First-principles data

Q: What does harmonic transition-state theory on RPBE//rev-vdW-DF2 give for the reaction CH2NH* → CH2* + NH* on Al-terminated Al3Ti(110)?
A: The log10 of the forward rate constant in s⁻¹ (200 °C) is 3.0, the log10 of the forward rate constant in s⁻¹ (300 °C) is 4.9, the log10 of the forward rate constant in s⁻¹ (400 °C) is 6.2, the log10 of the backward rate constant in s⁻¹ (300 °C, per site at unit coverages) is -5.1 and the log10 of the reaction probability per collision from the gas (300 °C) is -6.3.

Task: estimate the harmonic transition-state theory on rev-vdW-DF2 result for NH₃* → NH₂* + H* on Rh(111) precovered with 7.0 Cl/nm² (slab cell with a surface area of 1.01 nm²) (remark: this method missed its lab check on clean surfaces' barriers).
Answer: log10 of the forward rate constant in s⁻¹ (200 °C) -5.5, log10 of the forward rate constant in s⁻¹ (300 °C) -2.2, log10 of the forward rate constant in s⁻¹ (400 °C) 0.1, log10 of the backward rate constant in s⁻¹ (300 °C, per site at unit coverages) 5.8 and log10 of the reaction probability per collision from the gas (300 °C, if the layer doesn't block it) -9.6

Q: What does harmonic transition-state theory on rev-vdW-DF2 give for BH₂* dissociation to BH* + H* at the (321) surface of molybdenum (remark: this method missed its lab check on barriers)?
A: The log10 of the forward rate constant in s⁻¹ (200 °C) is 10.1, the log10 of the forward rate constant in s⁻¹ (300 °C) is 10.7, the log10 of the forward rate constant in s⁻¹ (400 °C) is 11.0 and the log10 of the backward rate constant in s⁻¹ (300 °C, per site at unit coverages) is 9.1.

Task: estimate the harmonic transition-state theory on RPBE//rev-vdW-DF2 result for the surface reaction SiCl₃F* → SiCl₂F* + Cl* on the Ni-terminated δ-Ni₂Si(100) surface (axes b < a < c) (remark: the reactant is unbound in this method, so this means little).
Answer: log10 of the forward rate constant in s⁻¹ (200 °C) 8.1, log10 of the forward rate constant in s⁻¹ (300 °C) 8.8 and log10 of the forward rate constant in s⁻¹ (400 °C) 9.4